DFT results

With HSE, we obtain for AlBiGeO₅ [C2/c] a calculated band gap of 3.7 eV. With r²SCAN, we obtain for Ru₆ZrSc₅ [Immm] a spectral reflectance R(λ) at 450 nm of 40 %, a spectral reflectance R(λ) at 550 nm of 44 %, a spectral reflectance R(λ) at 633 nm of 38 % and a spectral reflectance R(λ) at 650 nm of 36 %.